Simulation summary

crystal	case	functional	remark	lower bound on the uptake rate on Mo(110) relative to that on AlN at 250 °C, as log10	lower bound on the uptake rate on Mo(110) relative to that on AlN at 400 °C, as log10	lower bound on the uptake rate on Mo(110) relative to that on AlN at 550 °C, as log10	log10(uptake rate on Mo(110) / uptake rate on AlN) at 250 °C, upper limit	log10(uptake rate on Mo(110) / uptake rate on AlN) at 400 °C, upper limit	log10(uptake rate on Mo(110) / uptake rate on AlN) at 550 °C, upper limit
bare Mo(110) versus AlN(0001), with NH2 on three in four of the top Al atoms and NH3 on the rest	initial uptake of MoO2Cl2 with no inhibitor, precursor at 10 Pa	transition-state theory on optB88-vdW//r²SCAN+rVV10 (no better than guessing on published processes)	r2SCAN+rVV10 missed its lab check on sticking probabilities; first steps on ideal surfaces, not a film's selectivity; the limits are for a further step that takes 1 s or no time; this approach missed its lab check on selectivity; uptake on AlN is rough; uptake on Mo(110) may be too high	3.0	3.7	4.0	6.0	5.9	5.9